First-principles data

[GGA-PBEsol] tetragonal Pd5ZnSe (P4/mmm): lowest optical phonon frequency at Γ (imaginary shown as negative) = 87.17 cm⁻¹
[GGA-PBEsol] orthorhombic TaNbP2 (Imm2): lowest optical phonon frequency at Γ (imaginary shown as negative) = 163.2 cm⁻¹
[GGA-PBEsol] orthorhombic BaSrHf2O6 (Imm2): lowest optical phonon frequency at Γ (imaginary shown as negative) = 18.33 cm⁻¹, direction-averaged optical dielectric constant = 4.586, isotropically averaged refractive index n(λ → ∞) = 2.142
[GGA-PBEsol] rhombohedral Zr3Si3N8 (R3): lowest optical phonon frequency at Γ (imaginary shown as negative) = 111.8 cm⁻¹
[BLYP] wurtzite HgS (P63mc): lowest optical phonon frequency at Γ (imaginary shown as negative) = 27.35 cm⁻¹
[GGA-PBEsol] cubic PtIn2 (Fm-3m), at the lattice parameters of PtSn2: lowest optical phonon frequency at Γ (imaginary shown as negative) = 124.5 cm⁻¹
[PET-OMat-S (machine-learned potential)] TiN, -1.5% (110) biaxial strain: lowest optical phonon frequency at Γ (imaginary shown as negative) = 492.2 cm⁻¹
[GGA-PBEsol] ε-FeSi (P213), -4.5% uniaxial strain along [111]: lowest optical phonon frequency at Γ (imaginary shown as negative) = 212.0 cm⁻¹
[PBE+D3(BJ)] GaAs, under uniaxial strain of +0.8% in the [110] direction: lowest optical phonon frequency at Γ (imaginary shown as negative) = 266.1 cm⁻¹
[SevenNet-0+D3(BJ) (machine-learned potential)] Zn2PbO4 (Fd-3m): lowest optical phonon frequency at Γ (imaginary shown as negative) = 89.79 cm⁻¹
[r²SCAN] Zr3Ag (Pm-3m), -1% biaxial strain in the (001) plane: lowest optical phonon frequency at Γ (imaginary shown as negative) = 100.3 cm⁻¹
[PET-OMat-S+D3(BJ) (machine-learned potential)] WS2, freestanding sheet: lowest optical phonon frequency at Γ (imaginary shown as negative) = 290.7 cm⁻¹
[GFN1-xTB (tight binding)] Si, freestanding sheet: lowest optical phonon frequency at Γ (imaginary shown as negative) = -104.1 cm⁻¹
[MACE-MPA-0 (machine-learned potential)] monoclinic Co2Pt2GeSi3 (Pm): lowest optical phonon frequency at Γ (imaginary shown as negative) = 81.63 cm⁻¹
[PET-MAD-S 1.6 (machine-learned potential)] orthorhombic SiGe (Ama2), uniaxially strained by +1.6% along [100], zero transverse strain: lowest optical phonon frequency at Γ (imaginary shown as negative) = 77.11 cm⁻¹
[PET-OMat-S (machine-learned potential)] tetragonal NbP (I41md), +0.75% (001) biaxial strain: lowest optical phonon frequency at Γ (imaginary shown as negative) = 176.7 cm⁻¹